DFT (PBEsol) predicts that nickel at the [1$\bar{1}$0] tilt Σ3 (112) symmetric coincidence-site-lattice grain boundary in BCC Mo (Γ = 1/0.73 atoms/nm²) (remark: the same calculation in r2SCAN missed its lab check) has a min E$_{seg}$ vs. substitutional solute in bulk Mo (E$_{seg}$ < 0: segregation favored) of -0.41 eV.